Computed values

Q: What does HSE06 + SOC give for Al0.75Ga0.25As/Al0.3125Ga0.6875As on GaAs(001)?
A: The conduction band lineup (Al0.3125Ga0.6875As measured from Al0.75Ga0.25As) is 0.012 eV, the valence band lineup (Al0.75Ga0.25As measured from Al0.3125Ga0.6875As) is -0.255 eV, the calculated energy gap of Al0.75Ga0.25As is 1.961 eV and the calculated energy gap of Al0.3125Ga0.6875As is 1.718 eV.

Task: estimate the r²SCAN+rVV10 result for P42/mnm GeO2(100)/I4/mmm Ba2ZrO4(001).
Answer: W_sep 0.49 J m⁻², shortest interatomic distance across the interface 2.95 angstrom and interface dipole 1.94 eV

Q: What does HSE06 give for CoSi2(110)/Si(110) interface with S substituted for Si (1.59×10¹⁴/cm²) (remark: an idealized interface; the same calculation in r2SCAN failed its lab check)?
A: The electron barrier height is 0.36 eV and the Schottky barrier height to p-type material, φ_Bp is 0.79 eV.

Q: What does r²SCAN+rVV10 with HSE06 band edges give for C2/c YNbO4(22-1)/Pmn21 Cu2CdSiS4(010)?
A: The valence band lineup (YNbO4 measured from Cu2CdSiS4) is -2.43 eV and the conduction band lineup (YNbO4 measured from Cu2CdSiS4) is 0.39 eV.

Task: estimate the r²SCAN+rVV10 result for R-3m Ba3As2O8(0001)/I4/mcm TlInSe2(110).
Answer: W_sep 0.39 J m⁻², shortest interatomic distance across the interface 2.66 angstrom and interface dipole -1.42 eV

Q: What does r²SCAN with HSE06 band edges give for a V3Ir/Ge(111) stack (remark: this method failed its lab check)?
A: The E_c − E_F at the interface is 0.59 eV and the E_F − E_v at the interface is 0.07 eV.

Task: estimate the r²SCAN with HSE06's opening result for amorphous SiO2/largely crystalline HfO2 with an oxide layer of 75% Al and 25% Li (remark: a learned potential made the glass).
Answer: calculated E_g(slab) 4.914 eV

Task: estimate the r²SCAN result for a ZrAg/c-BN(001) stack.
Answer: interface energy per unit area 2.03 J m⁻²